Formula, System, Theory, Remark, IR band intensity per simulation cell (sum over both field directions parallel to the surface) [km/mol]
a-SiO2 surface at a coverage of 4.1 OH/nm², "band of the Si-O stretch of O bonded to Hf and Si (one mode per cell) at the reacting site after the step O-H* + O-Hf(OMe)3* → (O)2Hf(OMe)2* + MeOH (earlier: Hf(OMe)4 monomer binds at O-H and loses OMe as MeOH), 1.5 nm² supercell", DFT-PBEsol, "not checked against measurements; one small patch, and a learned potential made the glass; the product may have lower forms; rough, from few k-points", 1500